According to PBEsol, grain boundary diffusion of Ti in bcc W along the Σ5(210)[001] symmetric tilt boundary (remark: the same calculation in r2SCAN missed its lab check) has a relative energy of substitutional Ti, referenced to the most stable Ti state there of 0.00 eV, a relative energy of the substitutional Ti–vacancy pair on W sites, referenced to the most stable Ti state there of 0.37 eV and an E(Ti interstitial or interstitialcy) − E(most stable Ti state there) of 2.45 eV.